At the PBE0-D3(BJ) level, gaseous BH2(NMe2) shows a B-H internuclear separation (center-ligand) of 1.197 Å, a B-N internuclear separation (center-ligand) of 1.384 Å, a partial charge on the central B from IAO population analysis of -0.04 e and an atoms-in-molecules (AIM) charge of the central B atom of 1.97 e.